When a bilayer of H-WSTe (S-W-Te from the bottom) on H-WSTe (Te-W-S from the bottom) in AbA BcB stacking (stacking listed bottom to top, anions in uppercase) is calculated with optB86b-vdW (remark: not checked against measurements), the energy of the valence band top measured from the vacuum level above is -3.810 eV and the conduction band minimum relative to the top vacuum level is -3.346 eV.
We ran ωB97M-V/SMD//B3LYP-D4 on the first transition state in the aqueous oxidation of the Ge-Si bond of GeH(SiH3)2-SiH3 (a cluster model of SiGe) by H2O2 with F⁻ (3 further explicit waters, etchant at 1 mol/L, its parts already together, multistep oxidation; at this point: Si-F forms) and found that its Ge-Si Wiberg bond order (bond to the leaving group) is 0.87, its intrinsic atomic orbital (IAO) charge on the Ge center is -0.19 e and its IAO charge q(Si) of the leaving atom is 0.59 e.
We ran transition-state theory on RPBE//r2SCAN+rVV10 on the reaction GaCH3(g) + H* → GaH(CH3)* (insertion in a surface bond) at a surface Ge atom on H-terminated Ge(001)-(2×1) (cell cross-section 2.56 nm² parallel to the surface) (remark: not checked against measurements; a lower path may exist) and found that its log10 of the number of barrier crossings per second per free site from the gas at 1 Torr, 300 °C is -2.7, its log10 of the number of barrier crossings per second per free site from the gas at 1 Torr, 400 °C is -1.9 and its log10 of the number of barrier crossings per second per free site from the gas at 1 Torr, 500 °C is -1.3.
We ran optB86b-vdW on a 6-layer stack of MoS2 in AbA BcB CaC BcB CaC AbA stacking (sites lettered from the bottom, anions in capitals) (remark: not checked against measurements) and found that its perpendicular separation of neighbouring atomic planes across the gap between layers 1 and 2 from the bottom is 3.037 Å, its perpendicular separation of neighbouring atomic planes across the gap between layers 2 and 3 from the bottom is 3.035 Å, its perpendicular separation of neighbouring atomic planes across the gap between layers 3 and 4 from the bottom is 3.036 Å, its perpendicular separation of neighbouring atomic planes across the gap between layers 4 and 5 from the bottom is 3.036 Å and its perpendicular separation of neighbouring atomic planes across the gap between layers 5 and 6 from the bottom is 3.037 Å.
When palladium incorporated on the tantalum sublattice in ditantalum carbide (space group P-3m1, trigonal) (element-rich limits at μ_i = μ_i(pure element) or where a vacancy formation energy reaches zero, other compounds neglected) is calculated with PBEsol on r2SCAN geometries (remark: not checked against measurements), the defect formation energy of dissolved Pd, Ta-rich chemical potentials, bulk Pd reference is 2.50 eV and the defect formation energy of dissolved Pd, C-rich chemical potentials, bulk Pd reference is 1.50 eV.
When a bilayer of MoSiGeN4 (N-Si-N-Mo-N-Ge-N from the bottom) with its upper layer shifted 1/6 of the cell's long diagonal from AbBcBbA AbBcBbA stacking (sites lettered from the bottom, anions in capitals, AbBcBbA BcCaCcB is at 1/3) is calculated with r2SCAN+rVV10 (remark: not checked against measurements), the ΔE w.r.t. AbBcBbA BcCaCcB stacking is 41.15 meV per unit cell, the interlayer spacing d (between the facing atomic planes) is 3.205 Å and the ΔV (top vacuum − bottom vacuum) is -1027.7 mV.
We ran r2SCAN+rVV10 on the reaction WF6 → WF5* + F* (dissociative adsorption) on unpassivated Ir(111) surface (cell cross-section 1.02 nm² parallel to the surface) (remark: this method missed its lab check on barriers; the saddle may be that of another motion) and found that its ΔE‡ (from the adsorbed state) is 0.53 eV, its apparent activation energy (TS relative to the separated reactants) is 0.07 eV, its reverse barrier height E_b,rev is 0.14 eV and its ΔE‡_overall, largest rise from any state to a subsequent one is 0.53 eV.
We ran one-shot HSE06 on r2SCAN+rVV10 orbitals and geometries on a Pca2_1 HfO2 (101) slab in vacuum (8 cation layers) (polarization along c, on each face 1 sets of 3 O swapped for 2 N per 36 Å² cell, faces named by the polarization of the slab as cut) (remark: not checked against measurements; the film left that phase as it relaxed, and what it became depends on the search; the bare film is only metastable) and found that its energy of the substituted film plus released H2O minus that of the bare film plus consumed NH3, per 3 O replaced by 2 N is 3.349 eV.
We ran G0W0@ωB97X-D3(BJ)//ωB97X-D3(BJ) on gaseous In(C5Me5)Me (name: methyl(pentamethylcyclopentadienyl)indium) (remark: not checked against measurements) and found that its electron binding energy of occupied level 19, numbered downward from the highest with degenerate levels taken together is 21.4 eV, its electron binding energy of occupied level 20, numbered downward from the highest with degenerate levels taken together is 22.3 eV, its electron binding energy of occupied level 21, numbered downward from the highest with degenerate levels taken together is 22.8 eV, its electron binding energy of occupied level 22, numbered downward from the highest with degenerate levels taken together is 23.2 eV, its electron binding energy of occupied level 23, numbered downward from the highest with degenerate levels taken together is 23.4 eV and its electron binding energy of occupied level 24, numbered downward from the highest with degenerate levels taken together is 24.1 eV.
When the transition state of the gas-phase oxidative addition PtCl2(CO) + Cl2 → PtCl4(CO) (singlet path) is calculated with ωB97X-D3(BJ) (remark: spin-contaminated), the imaginary-mode wavenumber (magnitude) is 424 cm⁻¹, the q_Hirshfeld (first reactant fragment) is -0.08 e and the magnitude of the net spin population on the first reactant's atoms is 0.36.
We ran optB88-vdW//rev-vdW-DF2 on Al(CH3CH(CH2)CH3)2(ads) + CuI(ads) → Al(CH3CH(CH2)CH3)2I(ads) + Cu(ads) on θ-CuAl2(101) with mixed Al/Cu termination (remark: this method puts whole depositions too far uphill) and found that its ΔE_rxn (species adsorbed separately) is 0.19 eV.
When the gas-phase SiH2(CH3)2···BH3 adduct formed prior to ligand exchange to SiH3CH3 and BH2CH3 (singlet state) is calculated with ωB97M-V//ωB97X-D3(BJ) (remark: not checked against measurements), the ΔH_298 with respect to the isolated reactants is -58.1 kJ mol⁻¹.
When an O vacancy carrying 2 added F near the interface of an Al2O3 layer on As-terminated GaAs(001) (1.8 Å into the amorphous Al2O3 from interface 1, the upper (001) face of GaAs terminated in arsenic, against Al2O3) is calculated with HSE06 hybrid DFT (remark: one site in one model), the total spin magnetization in charge state 0 is 0.00 μ_B.
We ran harmonic transition-state theory on optB88-vdW//rev-vdW-DF2 on the reaction CH3CH2I* → C2H5* + I* on Ru(0001) precovered with 2.5 acac per nm² (1.59 nm² cell, acac: acetylacetonate) (remark: the same calculation in rev-vdW-DF2 missed its lab check on clean surfaces' barriers; any barrier to entering the layer is left out) and found that its log10 of the probability of reaction per impinging gas molecule at 300 °C, provided the layer does not block it is 0.0.
When the band of the antisymmetric Si-C stretch of CH3 bonded to Si (mixed with the rock of CH3 bonded to Si; the higher in wavenumber of 2 such; 2 modes per cell) at the reacting site after the step SiMe3(NMe2) → SiMe3* + NMe2* on clean GaN(10-10) (cell covering 1.0 square nanometres) is calculated with rev-vdW-DF2 (remark: the product may have lower forms), the ⟨d⟩ of the stretching bonds is 1.879 Å.
We ran r2SCAN+rVV10 on a Ti atom (in C2H7O3Ti; bonded to 3 O, and to 2 O of the surface) of the adsorbed product of the step O-Ti(OMe)3* + H2O → O-Ti(OH)(OMe)2* + MeOH (earlier: Ti(OMe)4 monomer binds at O-H and loses OMe as MeOH) on OH-terminated anatase TiO2(001) (4.7 terminal OH nm⁻²) (adsorbed at a surface density of 0.78 × 10¹⁴ per cm²) (remark: the real surface's full reconstruction is left out; the product may have lower forms) and found that its length of the shortest titanium–oxygen bond is 1.79 Å, its distance from Ti to its farthest bonded O neighbor is 1.96 Å, its minimum Ti–O bond distance to the substrate is 1.87 Å, its largest Ti(adsorbate)–O(surface) bond distance is 1.99 Å and its height h above the top non-H atom of the adsorbate-free slab is 0.8 Å.